Calculated properties

r2SCAN+rVV10 predicts that one Xe atom in Si36F8O68 model of FSG (SiOF) containing 7 atom % F (at one cell's bottleneck, centred 2.28 Å from the nearest atom of the undisturbed glass, closest contact Xe to O 3.02 Å, at the transition state) (remark: the glass is a bond-switching model) has a Bader charge of Xe of 0.06 e, a largest displacement of an atom of the glass of 0.75 Å and a strain energy of the glass of 0.63 eV. r2SCAN+rVV10 predicts that one Xe atom in Si4O5N2 (amorphous) (at one cell's bottleneck, in a ring of 6 Si, 3 N and 3 O atoms, centred 1.94 Å from the nearest atom of the undisturbed glass, closest contact Xe to Si 2.79 Å, at the transition state) (remark: a learned potential made the glass) has a Bader charge of Xe of 0.04 e, a largest displacement of an atom of the glass of 0.89 Å and a strain energy of the glass of 1.38 eV.